Ga₆P₅As (C2) | r²SCAN+D3(BJ)-ATM | volume 20.4 Å³/atom
Cs2PtBi2 (Cmcm) | r2SCAN meta-GGA | volume 42.0 Å³/atom
Sr3Ca3Sn10 (C2) | r2SCAN meta-GGA | volume 30.2 Å³/atom
Bi₄SO₃Te₂ (C222) | SevenNet-l3i5 (machine-learned potential) | volume 22.1 Å³/atom